DFT results

* gas-phase reaction Ir(allyl)(cod) + NH3 → Ir(NH2)(cod) + propene, cod: 1,5-cyclooctadiene: transition-state theory on r²SCAN-D4//PBE0-D3(BJ) (remark: not checked against measurements; the saddle lies below the separated products; a species has a lower, rearranged form; the barrier from the reactants' complex may be much higher) log10 of the effective first-order rate constant in s⁻¹ for 100 Pa of coreactant at 200 °C -2.8, log10 of the effective first-order rate constant in s⁻¹ for 100 Pa of coreactant at 300 °C -1.3, log10 of the effective first-order rate constant in s⁻¹ for 100 Pa of coreactant at 400 °C -0.8
* gas-phase reaction As(NEt2)3 + H2O → As(NEt2)2(OH) + HNEt2: transition-state theory on ωB97M-V//PBE0-D3(BJ) (remark: not checked against measurements; the barrier from the reactants' complex may be much higher) log10 of the effective first-order rate constant in s⁻¹ for 100 Pa of coreactant at 200 °C -6.3, log10 of the effective first-order rate constant in s⁻¹ for 100 Pa of coreactant at 300 °C -4.9, log10 of the effective first-order rate constant in s⁻¹ for 100 Pa of coreactant at 400 °C -3.9
* gas-phase reaction Mo(MeCp)(CO)2(NO) + H2 → MoH(CO)2(NO) + MeCpH: transition-state theory on r²SCAN-D4//PBE0-D3(BJ) (remark: not checked against measurements; the saddle lies below the separated products; oxidative addition wasn't searched) log10 of the effective first-order rate constant in s⁻¹ for 100 Pa of coreactant at 200 °C -23.3, log10 of the effective first-order rate constant in s⁻¹ for 100 Pa of coreactant at 300 °C -17.4, log10 of the effective first-order rate constant in s⁻¹ for 100 Pa of coreactant at 400 °C -13.3
* gas-phase reaction SiMe3(OMe) + NH3 → SiMe2(NH2)(OMe) + CH4: transition-state theory on r²SCAN-D4//PBE0-D3(BJ) (remark: not checked against measurements; the barrier from the reactants' complex may be much higher) log10 of the effective first-order rate constant in s⁻¹ for 100 Pa of coreactant at 200 °C -18.5, log10 of the effective first-order rate constant in s⁻¹ for 100 Pa of coreactant at 300 °C -14.9, log10 of the effective first-order rate constant in s⁻¹ for 100 Pa of coreactant at 400 °C -12.4
* gas-phase reaction Ir(EtCp)(C2H4)2 + NH3 → Ir(NH2)(C2H4)2 + EtCpH: transition-state theory on ωB97M(2)//PBE0-D3(BJ) (remark: not checked against measurements; the saddle lies below the separated products; the barrier from the reactants' complex may be much higher) log10 of the effective first-order rate constant in s⁻¹ for 100 Pa of coreactant at 200 °C -18.8, log10 of the effective first-order rate constant in s⁻¹ for 100 Pa of coreactant at 300 °C -14.4, log10 of the effective first-order rate constant in s⁻¹ for 100 Pa of coreactant at 400 °C -12.0
* the gas-phase reaction Ru(hfac)3 + H2O → Ru(OH)(hfac)2 + Hhfac, hfac: hexafluoroacetylacetonato: transition-state theory on PBE0-D3(BJ) (remark: not checked against measurements; the saddle lies below the separated products; a lower saddle may have been missed; the barrier from the reactants' complex may be much higher) log10 of the effective first-order rate constant in s⁻¹ for 100 Pa of coreactant at 200 °C -9.4, log10 of the effective first-order rate constant in s⁻¹ for 100 Pa of coreactant at 300 °C -7.3, log10 of the effective first-order rate constant in s⁻¹ for 100 Pa of coreactant at 400 °C -5.8
* gas-phase reaction PdCp(allyl) + H2O → Pd(allyl)(OH) + CpH: transition-state theory on CCSD(T)//PBE0-D3(BJ) (remark: not checked against measurements; the saddle lies below the separated products; the barrier from the reactants' complex may be much higher) log10 of the effective first-order rate constant in s⁻¹ for 100 Pa of coreactant at 200 °C -6.9, log10 of the effective first-order rate constant in s⁻¹ for 100 Pa of coreactant at 300 °C -5.2, log10 of the effective first-order rate constant in s⁻¹ for 100 Pa of coreactant at 400 °C -4.1
* the gas-phase reaction Y(NEt2)3 + NH3 → Y(NH2)(NEt2)2 + HNEt2: transition-state theory on r²SCAN-D4//PBE0-D3(BJ) (remark: not checked against measurements; the saddle lies below the separated products; the reactants first form a complex; the barrier from the reactants' complex may be much higher; at the collision or kT/h limit) log10 of the effective first-order rate constant in s⁻¹ for 100 Pa of coreactant at 400 °C 6.9
* gas-phase reaction Te(tBu)2 + H2O → Te(tBu)(OH) + isobutane: transition-state theory on PBE0-D3(BJ) (remark: not checked against measurements; the barrier from the reactants' complex may be much higher) log10 of the effective first-order rate constant in s⁻¹ for 100 Pa of coreactant at 200 °C -21.7, log10 of the effective first-order rate constant in s⁻¹ for 100 Pa of coreactant at 300 °C -17.4, log10 of the effective first-order rate constant in s⁻¹ for 100 Pa of coreactant at 400 °C -14.4
* gas-phase reaction Zn(NEt2)2 + H2S → Zn(NEt2)(SH) + HNEt2: transition-state theory on CCSD(T)//PBE0-D3(BJ) (remark: not checked against measurements; the reactants first form a complex; the barrier from the reactants' complex may be much higher) log10 of the effective first-order rate constant in s⁻¹ for 100 Pa of coreactant at 200 °C 2.7, log10 of the effective first-order rate constant in s⁻¹ for 100 Pa of coreactant at 300 °C 2.6, log10 of the effective first-order rate constant in s⁻¹ for 100 Pa of coreactant at 400 °C 2.6
* gas-phase reaction HfMe4 + H2S → HfMe3(SH) + CH4: transition-state theory on ωB97M-V//PBE0-D3(BJ) (remark: not checked against measurements; the barrier from the reactants' complex may be much higher) log10 of the effective first-order rate constant in s⁻¹ for 100 Pa of coreactant at 200 °C -0.3, log10 of the effective first-order rate constant in s⁻¹ for 100 Pa of coreactant at 300 °C 0.3, log10 of the effective first-order rate constant in s⁻¹ for 100 Pa of coreactant at 400 °C 0.8
* gas-phase reaction CoCl2 + SiH4 → CoHCl + SiH3Cl: transition-state theory on ωB97M-V//PBE0-D3(BJ) (remark: not checked against measurements; oxidative addition wasn't searched) log10 of the effective first-order rate constant in s⁻¹ for 100 Pa of coreactant at 200 °C -4.3, log10 of the effective first-order rate constant in s⁻¹ for 100 Pa of coreactant at 300 °C -2.8, log10 of the effective first-order rate constant in s⁻¹ for 100 Pa of coreactant at 400 °C -1.8
* gas-phase reaction Rh(Me-amd)(C2H4)2 + H2 → RhH(C2H4)2 + HMe-amd, Me-amd: N,N'-dimethylacetamidinato: transition-state theory on ωB97M(2)//PBE0-D3(BJ) (remark: not checked against measurements; the saddle lies below the separated products; oxidative addition wasn't searched) log10 of the effective first-order rate constant in s⁻¹ for 100 Pa of coreactant at 200 °C -5.5, log10 of the effective first-order rate constant in s⁻¹ for 100 Pa of coreactant at 300 °C -4.0, log10 of the effective first-order rate constant in s⁻¹ for 100 Pa of coreactant at 400 °C -3.0
* gas-phase reaction Co(MeCp)(C2H4)2 + H2 → CoH(C2H4)2 + MeCpH: transition-state theory on PBE0-D3(BJ) (remark: not checked against measurements; the products need a change of spin; a lower saddle may have been missed; oxidative addition wasn't searched) log10 of the effective first-order rate constant in s⁻¹ for 100 Pa of coreactant at 200 °C -15.4, log10 of the effective first-order rate constant in s⁻¹ for 100 Pa of coreactant at 300 °C -11.8, log10 of the effective first-order rate constant in s⁻¹ for 100 Pa of coreactant at 400 °C -9.3
* gas-phase reaction RhCl(PF3)2 + H2 → RhH(PF3)2 + HCl: transition-state theory on r²SCAN-D4//ωB97M-V (remark: not checked against measurements; the saddle lies below the separated products; oxidative addition wasn't searched) log10 of the effective first-order rate constant in s⁻¹ for 100 Pa of coreactant at 200 °C -3.0, log10 of the effective first-order rate constant in s⁻¹ for 100 Pa of coreactant at 300 °C -1.0, log10 of the effective first-order rate constant in s⁻¹ for 100 Pa of coreactant at 400 °C 0.3
* the gas-phase reaction Rh(acac)(cod) + H2 → RhH(cod) + Hacac, acac: acetylacetonato, cod: 1,5-cyclooctadiene: transition-state theory on CCSD(T)//PBE0-D3(BJ) (remark: not checked against measurements; the saddle lies below the separated products; oxidative addition wasn't searched) log10 of the effective first-order rate constant in s⁻¹ for 100 Pa of coreactant at 200 °C -9.2, log10 of the effective first-order rate constant in s⁻¹ for 100 Pa of coreactant at 300 °C -6.5, log10 of the effective first-order rate constant in s⁻¹ for 100 Pa of coreactant at 400 °C -4.9
* gas-phase reaction WEt6 + H2O → WEt5(OH) + C2H6: transition-state theory on PBE0-D3(BJ) (remark: not checked against measurements; the barrier from the reactants' complex may be much higher) log10 of the effective first-order rate constant in s⁻¹ for 100 Pa of coreactant at 200 °C -3.8, log10 of the effective first-order rate constant in s⁻¹ for 100 Pa of coreactant at 300 °C -2.8, log10 of the effective first-order rate constant in s⁻¹ for 100 Pa of coreactant at 400 °C -2.0
* gas-phase reaction Zn(OMe)2 + HF → ZnF(OMe) + MeOH: transition-state theory on ωB97M(2)//PBE0-D3(BJ) (remark: not checked against measurements; the saddle lies below the separated products; the reactants first form a complex; the barrier from the reactants' complex may be much higher) log10 of the effective first-order rate constant in s⁻¹ for 100 Pa of coreactant at 300 °C 6.9, log10 of the effective first-order rate constant in s⁻¹ for 100 Pa of coreactant at 400 °C 6.3
* the gas-phase reaction Ta(NEtMe)5 + NH3 → Ta(NH2)(NEtMe)4 + HNEtMe: transition-state theory on ωB97M-V//PBE0-D3(BJ) (remark: not checked against measurements; the barrier from the reactants' complex may be much higher) log10 of the effective first-order rate constant in s⁻¹ for 100 Pa of coreactant at 200 °C -1.5, log10 of the effective first-order rate constant in s⁻¹ for 100 Pa of coreactant at 300 °C -0.9, log10 of the effective first-order rate constant in s⁻¹ for 100 Pa of coreactant at 400 °C -0.5
* gas-phase reaction In(OtBu)3 + NH3 → In(NH2)(OtBu)2 + tBuOH: transition-state theory on r²SCAN-D4//PBE0-D3(BJ) (remark: not checked against measurements; the saddle lies below the separated products; the reactants first form a complex; the barrier from the reactants' complex may be much higher) log10 of the effective first-order rate constant in s⁻¹ for 100 Pa of coreactant at 200 °C 6.2, log10 of the effective first-order rate constant in s⁻¹ for 100 Pa of coreactant at 300 °C 6.2, log10 of the effective first-order rate constant in s⁻¹ for 100 Pa of coreactant at 400 °C 5.7
* the gas-phase reaction B(OiPr)3 + NH3 → B(NH2)(OiPr)2 + iPrOH: transition-state theory on ωB97M(2)//PBE0-D3(BJ) (remark: not checked against measurements; the barrier from the reactants' complex may be much higher) log10 of the effective first-order rate constant in s⁻¹ for 100 Pa of coreactant at 200 °C -10.5, log10 of the effective first-order rate constant in s⁻¹ for 100 Pa of coreactant at 300 °C -8.3, log10 of the effective first-order rate constant in s⁻¹ for 100 Pa of coreactant at 400 °C -6.7
* gas-phase reaction Ti(NEtMe)4 + HF → TiF(NEtMe)3 + HNEtMe: transition-state theory on r²SCAN-D4//PBE0-D3(BJ) (remark: not checked against measurements; the reactants first form a complex; the barrier from the reactants' complex may be much higher) log10 of the effective first-order rate constant in s⁻¹ for 100 Pa of coreactant at 200 °C 6.9, log10 of the effective first-order rate constant in s⁻¹ for 100 Pa of coreactant at 300 °C 6.0, log10 of the effective first-order rate constant in s⁻¹ for 100 Pa of coreactant at 400 °C 5.4
* the gas-phase reaction V(NMe2)4 + HF → VF(NMe2)3 + HNMe2: transition-state theory on r²SCAN-D4//PBE0-D3(BJ) (remark: not checked against measurements; the reactants first form a complex; the barrier from the reactants' complex may be much higher) log10 of the effective first-order rate constant in s⁻¹ for 100 Pa of coreactant at 300 °C 6.5, log10 of the effective first-order rate constant in s⁻¹ for 100 Pa of coreactant at 400 °C 5.9
* the gas-phase reaction Ni(acac)2 + H2 → NiH(acac) + Hacac, acac: acetylacetonato: transition-state theory on ωB97M(2)//PBE0-D3(BJ) (remark: not checked against measurements; the saddle lies below the separated products; a ground state's spin is unsure; the products need a change of spin; oxidative addition wasn't searched) log10 of the effective first-order rate constant in s⁻¹ for 100 Pa of coreactant at 200 °C -9.6, log10 of the effective first-order rate constant in s⁻¹ for 100 Pa of coreactant at 300 °C -6.8, log10 of the effective first-order rate constant in s⁻¹ for 100 Pa of coreactant at 400 °C -5.1